Computed values

| compound | symmetry | functional | volume [Å³ per atom] |
|---|---|---|---|
| Rb₂SiTeSe₂ | No. 12 | r2SCAN+rVV10 | 35.0 |
| K₆TcF₁₂ | No. 2 | r²SCAN | 18.7 |
| Y₅O₄(SeO₃)₂Cl₃ | No. 12 | r²SCAN | 16.1 |
| ordered Sr₀.₇₅Ca₀.₂₅Po | No. 65 | r2SCAN+rVV10 | 38.2 |
| ZnSc₆S₄ | No. 63 | r²SCAN | 18.8 |
| Nb3Mn | Cmcm | r²SCAN | 16.8 |
| HfZr₂Fe₃ | No. 123 | r²SCAN | 15.9 |
| LuCrB₄ | No. 55 | r²SCAN | 9.4 |
| Cs2NaHoCl6 | Fm-3m | r2SCAN+rVV10 | 29.9 |
| La4RhSe3 | Cmmm | r2SCAN+rVV10 | 28.1 |
| C16H16O5 | C2 | r2SCAN+rVV10 | 8.4 |
| CeAlGeO | No. 129 | r²SCAN | 18.9 |
| K₂YbCuCl₆ | No. 225 | r2SCAN+rVV10 | 25.7 |
| KAg₂InF₆ | No. 14 | r²SCAN | 16.0 |
| CaPd₆Ga₄ | No. 187 | r²SCAN | 16.3 |
| Mg₈Au₂In | No. 12 | r²SCAN | 21.9 |
| BaNiZn₁₁ | No. 12 | r²SCAN | 16.1 |
| Ag₆NbF₁₂ | No. 148 | r²SCAN | 15.8 |
| CsRbAs | No. 51 | r2SCAN+rVV10 | 42.8 |
| Pd₈Sb₂S | No. 12 | r²SCAN | 16.3 |
| La₂NiGe₃ | No. 69 | r²SCAN | 22.3 |
| La₃Pd₄Si₂ | No. 12 | r²SCAN | 22.5 |
| Rh₄IrCu | No. 12 | r²SCAN | 13.5 |
| C₇H₁₂ClO₆P | No. 2 | r2SCAN+rVV10 | 9.0 |